Crystal  Space group  Case  Functional  Remark  Result
InCo4Zr  No. 216  -  r²SCAN  -  density 8.75 g/cm³; energy above competing phases 37 meV/atom; cohesive energy 4.66 eV/atom; states at Fermi level 1.37 per eV per atom
CmCo2  No. 141  -  r²SCAN  -  density 12.75 g/cm³; energy above competing phases 12 meV/atom; cohesive energy 4.46 eV/atom; states at Fermi level 0.61 per eV per atom
MnBeO2  No. 33  -  r²SCAN+U  -  theoretical least direct gap 3.33 eV
Na3Os2Sb5  P-1  -  r²SCAN  -  volume 25.1 Å³ per atom
Pd2NpSb  No. 63  -  r²SCAN+rVV10  -  density 11.56 g/cm³; energy above competing phases 80 meV/atom; cohesive energy 4.85 eV/atom; states at Fermi level 0.50 per eV per atom
MnSr3Ge4As2  No. 164  -  r²SCAN  -  density 5.01 g/cm³; energy above competing phases 103 meV/atom; cohesive energy 3.65 eV/atom; states at Fermi level 0.19 per eV per atom
Mn2CoS3  No. 166  -  r²SCAN+rVV10  -  energy of formation -0.84 eV per atom
VWN3  P-6m2  -  r²SCAN  -  density 8.86 g/cm³; energy above competing phases 231 meV/atom; cohesive energy 5.99 eV/atom; states at Fermi level 0.25 per eV per atom
FeCoAu2  P4mm  -  r²SCAN  -  density 14.58 g/cm³; energy above competing phases 15 meV/atom; cohesive energy 4.15 eV/atom; states at Fermi level 0.30 per eV per atom
TiZrO3  No. 61  -  r²SCAN+U  -  volume 12.0 Å³ per atom
V3InO8  No. 5  -  r²SCAN+U  -  bulk modulus 94 GPa
Ni7B  No. 194  -  r²SCAN  -  density 8.77 g/cm³; energy above competing phases 129 meV/atom; cohesive energy 4.84 eV/atom; states at Fermi level 0.95 per eV per atom
AuGeN  No. 166  -  r²SCAN  -  net moment 0.00 μB per atom
V3LaO6  No. 12  -  HSE  -  theoretical least direct gap 2.52 eV; density 5.03 g/cm³
AlFe3Mg7Ag7O3F27  No. 143  -  r²SCAN+U, by a search for non-collinear orders  -  net moment with spins free to turn 0.00 μB per formula unit
PtRhCo6  No. 225  -  r²SCAN  -  growth of the moments for 1% more volume 0.38 %
W4Mo  I4/m  (312) surface  r²SCAN  -  work function 4.24 eV
D03 WTa3(110) surface  No. 225  -  r²SCAN  -  work function 4.83 eV
Ta6Co6Si  R-3m  -  r²SCAN  -  energy of formation -0.27 eV per atom
NbTiAg2S4  No. 11  -  r²SCAN+rVV10  -  volume 19.3 Å³ per atom
CsSbO2  No. 15  -  r²SCAN  -  bulk modulus 24 GPa
Rh5Co3  No. 12  -  GGA-PBEsol  -  density 11.33 g/cm³; energy above competing phases 108 meV/atom; states at Fermi level 1.20 per eV per atom
Rh2Si3Bi  No. 164  -  r²SCAN  -  energy of formation -0.41 eV per atom
PtNiDyO4  No. 14  -  r²SCAN+U  -  density 9.96 g/cm³; energy above competing phases 107 meV/atom; states at Fermi level 0.29 per eV per atom
Ni4MoP  No. 6  -  r²SCAN  -  volume 11.4 Å³ per atom
WCs4S5  No. 4  -  HSE  -  theoretical least direct gap 1.44 eV; theoretical band gap with spin-orbit coupling 1.37 eV
Sc3BSe6  No. 62  -  r²SCAN+rVV10  -  energy of formation -1.46 eV per atom
BeMgTe2  No. 31  -  r²SCAN+rVV10  -  volume 24.3 Å³ per atom
V(AsO4)F  Pna21  -  r²SCAN+U+rVV10  -  largest atomic moment 0.81 μB; magnetisation 0.11 T; lead of parallel spins over the best other order 1 meV per magnetic atom
MoNi3As3  C2/m  -  r²SCAN+rVV10  -  energy of formation -0.22 eV per atom
CoO  P42/mmc  -  r²SCAN+U  not an altermagnet  spin polarisation of a current along its best direction 0.00 %; largest altermagnetic splitting 0.00 eV; mean altermagnetic splitting 0.000 eV
ReV  No. 221  -  r²SCAN  -  energy of formation -0.44 eV per atom